1. bismuth sulfide (R-3m): PBE+D3(BJ) D_calc 6.730 g/cm3, mean nearest-neighbour distance 2.777 Å, a 4.010 Å, c lattice constant 27.32 Å, average distance from the S site to its first coordination shell 2.847 Å; vs observed: Bi2S3 (bismuthinite, stibnite type, Pnma): density = 6.8081 g/cm³ (299 K, X-ray diffraction)
2. monoclinic silver carbonate, biaxial ε∥ = +1.5%, (100) plane: PET-OMAD-S+D3(BJ) (machine-learned potential) lowest q = 0 optical phonon frequency ν_opt (minus sign if imaginary) 19.13 1/cm
3. Mg2 Ni3 P1 (R-3m), +1% uniaxial deformation along [0001]: GGA-PBE density of states N(E) averaged over approximately EF ± 0.2 eV 0.524 states/eV per atom, E_strain 0.877 meV atom⁻¹, uniaxial stress σ (positive in tension) 2.272 GPa
4. Co1 F4 Li1 (I4₁/amd): PBE+U (remark: doubtful) direction-averaged hole mass mh (harmonic mean) 6.830 m₀
5. Ca1 O6 Sr1 Ti2 (Cmcm), biaxial ε∥ = -0.75%, (010) plane: GGA-PBEsol V/N 11.4 Å³ per atom
6. Mo1 Si6 W2 (C222), biaxial ε∥ = +1%, (010) plane: SCAN calculated Eg^dir 0.810 eV
7. Ag3 Cu1 In8 (C222), biaxial ε∥ = -4.5%, (001) plane: DFT-LDA calculated electronic band gap 0.00 eV
8. Al1 B3 N3 P1 (Imm2), 4.5 GPa: rev-vdW-DF2 conduction-band effective mass 0.57 m₀